formula & space group & case & functional & result \\
\hline
wurtzite InN & P63mc & - & PET-OMAD-S (machine-learned potential) & frequency of the lowest Γ-point optical mode (negative values denote imaginary frequencies) 78.02 cm-1 \\
Li3VO4 & Pmn21 & +0.8% uniaxial strain along [010] & GGA-PBE & frequency of the lowest Γ-point optical mode (negative values denote imaginary frequencies) 141.2 cm-1; average high-frequency dielectric constant 3.175; zero-frequency electronic refractive index (directional average) 1.782 \\
Li-Pd-Cd compound LiPd$_2$Cd & Fm-3m & - & PET-MAD-S 1.6 (machine-learned potential) & frequency of the lowest Γ-point optical mode (negative values denote imaginary frequencies) 129.9 cm-1 \\
Sc-Au compound ScAu$_2$ & Fd-3m & - & r²SCAN & frequency of the lowest Γ-point optical mode (negative values denote imaginary frequencies) -59.02 cm-1 \\
monoclinic ZrO2 & P21/c & - & PET-OMat-S (machine-learned potential) & frequency of the lowest Γ-point optical mode (negative values denote imaginary frequencies) 92.58 cm-1 \\
LiLaCu$_4$Ge$_4$ (lithium lanthanum copper germanide) & P4mm & - & MACE-MPA-0 (machine-learned potential) & frequency of the lowest Γ-point optical mode (negative values denote imaginary frequencies) 42.48 cm-1 \\
TaMoN$_2$ (tantalum molybdenum nitride) & P-3m1 & - & GGA-PBE & frequency of the lowest Γ-point optical mode (negative values denote imaginary frequencies) 162.6 cm-1 \\
R8 silicon & R-3 & uniaxial [0001] strain of +0.5% & Stillinger-Weber (force field) & frequency of the lowest Γ-point optical mode (negative values denote imaginary frequencies) 116.9 cm-1 \\